Calculated properties

r2SCAN meta-GGA predicts that TaWMo<sub>2</sub>Se<sub>8</sub> (space group P3m1) (remark: doubtful: it includes the strain energy of another functional's geometry) has a formation energy from the elements of -0.8 eV per atom.
RPBE predicts that CoAl<sub>2</sub> (space group I4/mmm) has a formation energy from the elements of -0.4 eV per atom.
r2SCAN meta-GGA gives Y<sub>2</sub>TaNbO<sub>8</sub> (space group C2) (remark: doubtful: it includes the strain energy of another functional's geometry) a formation energy from the elements of -3.5 eV per atom.
DFT-LDA gives In<sub>3</sub>PAs<sub>2</sub> (space group I-4m2) a formation energy from the elements of -0.2 eV per atom.
rSCAN gives Ta<sub>3</sub>Nb<sub>3</sub>C<sub>4</sub> (space group P3m1) (remark: doubtful: it includes the strain energy of another functional's geometry) a formation energy from the elements of -0.5 eV per atom.
PBE+U predicts that LiTl2FeF6 (space group Fm-3m) has a formation energy from the elements of -2.5 eV per atom.
PBE+U predicts that BaMn<sub>3</sub>O<sub>4</sub> (space group R-3c) has a formation energy from the elements of -1.9 eV per atom.
AM05 predicts that TaCrN<sub>2</sub> (space group Imm2) (remark: doubtful: it includes the strain energy of another functional's geometry) has a formation energy from the elements of -0.9 eV per atom.
SevenNet-0 (machine-learned potential) predicts that GaAlAsSb (space group P3m1) has a formation energy from the elements of -0.3 eV per atom.
DFT-LDA gives NbZrTi<sub>2</sub>Si<sub>8</sub> (space group Amm2) (remark: doubtful: it includes the strain energy of another functional's geometry) a formation energy from the elements of -0.6 eV per atom.
PBE+D3 gives AuAlO2 (space group R-3m) a formation energy from the elements of -1.7 eV per atom.
DFT (PBEsol) gives HfTiN2 (space group P-6m2) a formation energy from the elements of -1.8 eV per atom.
r2SCAN meta-GGA predicts that In<sub>4</sub>AlPAs<sub>4</sub> (space group Cm) has a formation energy from the elements of -0.4 eV per atom.
DFT-LDA gives BaCuRuAs2 (space group I-4m2) a formation energy from the elements of -0.5 eV per atom.
DFT (PBE) predicts that Fe<sub>3</sub>AlO<sub>6</sub> (space group R3) has a formation energy from the elements of -1.7 eV per atom.
PET-OMat-S (machine-learned potential) gives Cd5Sn (space group R32) a formation energy from the elements of 0.0 eV per atom.
DFT (PBE) gives Pb<sub>2</sub>ZrTiO<sub>6</sub> (PZT 50/50) (space group P4/mmm) a formation energy from the elements of -2.3 eV per atom.
r²SCAN+SOC gives NbZrN<sub>2</sub> (space group P-6m2) a formation energy from the elements of -1.6 eV per atom.
MACE-MPA-0 (machine-learned potential) predicts that Pt<sub>2</sub>ZnAg (space group P4/mmm) has a formation energy from the elements of -0.2 eV per atom.
PET-OMat-S (machine-learned potential) predicts that RuIr<sub>3</sub>Si<sub>8</sub> (space group C2/m) has a formation energy from the elements of -0.5 eV per atom.
DFT (PBE) predicts that Sn<sub>3</sub>Si<sub>5</sub> (space group Amm2) (remark: doubtful: it includes the strain energy of another functional's geometry) has a formation energy from the elements of 0.2 eV per atom.
DFT (PBEsol) gives TaNb<sub>7</sub>C<sub>4</sub>N<sub>4</sub> (space group C2) a formation energy from the elements of -0.8 eV per atom.
RPBE predicts that SnTiSe4 (space group I-4) (remark: doubtful: it includes the strain energy of another functional's geometry) has a formation energy from the elements of -0.5 eV per atom.
r2SCAN meta-GGA predicts that AuCu<sub>7</sub>O<sub>4</sub> (space group P2/m) (remark: doubtful: it includes the strain energy of another functional's geometry) has a formation energy from the elements of -0.4 eV per atom.